Q: What does SevenNet-l3i5 (machine-learned potential) give for the (112̄0) face of thallium antimony ditelluride (TlSbTe₂) [R3̄m] (4.5 Å thick film)?
A: The specific surface energy is 0.1 J/m^2.

In the lab, LiTiS2 (P-3m1) shows a = 3.435, c = 6.18 Å (filled CdI2 type).
Task: estimate the PBEsol result for 1T-lithium titanium disulfide.
Answer: lattice parameter a 3.388 Å and lattice parameter c 6.181 Å

Q: What does PET-OMat-S (machine-learned potential) give for MnFeGe₄ [I422]?
A: The mean atomic volume is 15 Å³ per atom.

Task: estimate the HSE06@PBE result for a sheet of Si3H (with F for the outermost H).
Answer: calculated direct band gap 1.751 eV

Q: What does rev-vdW-DF2 give for the (010) face of TaW₃ [Cmmm] (6.8 Å thick film) (remark: doubtful: it includes the strain energy of another functional's geometry)?
A: The specific surface energy is 3.5 J/m^2.

Task: estimate the PBEsol result for the (110) surface of CdO [Fm-3m] (9.9 Å film).
Answer: electron work function 5.0 eV

Q: What does r²SCAN give for a freestanding sheet of AlGa₅Se₃S₃ (remark: doubtful)?
A: The electron affinity is 3.5 eV.

Task: estimate the PBEsol result for Zn3SSe2 [Cmc21].
Answer: mean atomic volume 21 Å³ per atom

Task: estimate the PBEsol result for Ru₂FePb [Fm3̄m].
Answer: mean atomic volume 15 Å³ per atom

Task: estimate the PBE+D3(BJ) result for Cd₂ZnCl₆ [C2/m].
Answer: formation energy -1.2 eV/atom

Q: What does PBEsol give for a slab model of the (112̄0) surface of manganese monoantimonide (MnSb) (film thickness ~8 Å)?
A: The net spin moment is 1.6 μ_B/atom.

Task: estimate the r²SCAN result for Cd2Zn8Te5SSe4 [Pm] (remark: doubtful: it includes the strain energy of another functional's geometry).
Answer: formation energy -0.6 eV/atom